When Al_Ge in Ba2Ge (Pnma, orthorhombic) (1 in 8) is calculated with DFT (PBEsol), the unit-cell parameter a is 8.368 angstrom, the unit-cell edge length b is 5.334 angstrom, the c is 10.13 angstrom, the average of the 9 shortest interatomic distances from the doping site is 3.590 angstrom and the change in cell volume per atom is 0.858 %. When Br_Te in hafnium silicon telluride (HfSiTe) (P4/nmm, tetragonal) (1 in 8) is calculated with r²SCAN+D3(BJ), the unit-cell parameter a is 3.624 angstrom, the c is 9.969 angstrom, the average of the 4 shortest interatomic distances from the doping site is 2.869 angstrom and the change in cell volume per atom is -0.079 %. When InGa2PAs2 (P3m1, trigonal) is calculated with DFT (PBE), the unit-cell parameter a is 4.107 angstrom and the c is 10.12 angstrom. When Se substituting for C in Hf2TiCN2 (P3m1) (1 in 4) is calculated with DFT (r2SCAN), the unit-cell parameter a is 3.232 angstrom, the c is 7.801 angstrom, the average of the 6 shortest interatomic distances from the doping site is 2.471 angstrom and the change in cell volume per atom is 5.059 %. When silicon dioxide (SiO2) (P6_222, hexagonal) is calculated with DFT (PBEsol), the unit-cell parameter a is 5.086 angstrom, the c is 5.566 angstrom, the mass density is 2.400 g/cm³, the average nearest-neighbour interatomic distance is 1.617 angstrom and the mean interatomic distance between silicon and its 4 nearest neighbouring atoms is 1.617 angstrom. As measured, it has a = 5, c = 5.5 Å (β-quartz) and a density of 2.52 g/cm³ (high-temperature quartz, high-temperature form). We ran PBE+D3(BJ) on ordered WS0.5Se1.5 (P2/m, monoclinic) and found that its unit-cell parameter a is 5.616 angstrom, its unit-cell edge length b is 3.246 angstrom, its c is 12.64 angstrom, its mass density is 9.174 g/cm³, its average nearest-neighbour interatomic distance is 2.469 angstrom and its β angle of the conventional unit cell is 90.50 degrees. When La2AgCuSb4 (P-4m2, tetragonal) is calculated with DFT (PBE), the unit-cell parameter a is 4.411 angstrom and the c is 10.74 angstrom. When Nb2W3C2N3 (P3m1, trigonal) is calculated with DFT (PBEsol), the unit-cell parameter a is 2.913 angstrom and the c is 14.23 angstrom.